Crystal	Symmetry	Case	Functional	Remark	Result
Li4HfS4	I-42m	-	WC	without LO-TO splitting	highest phonon wavenumber at q = 0 (without LO–TO splitting) 446 cm⁻¹
NbV2Ge6	C222	-2.25% biaxial strain in the (010) plane	SevenNet-0 (machine-learned potential)	-	strain energy per atom 11.86 meV/atom; mean biaxial stress (tension positive) -5.505 GPa
Cr2TaMoC4	P2/m	-	r²SCAN	-	mass per unit volume 8.962 g/cm^3; average nearest-neighbour interatomic distance 2.132 Å; cell length a 5.157 Å; lattice constant b 3.077 Å; cell parameter along the c axis 5.338 Å; β (conventional cell) 110.2 degrees
ZnCa2BaSi2O8	No. 164	-	SevenNet-0 (machine-learned potential)	without LO-TO splitting	highest phonon wavenumber at q = 0 (without LO–TO splitting) 979 cm⁻¹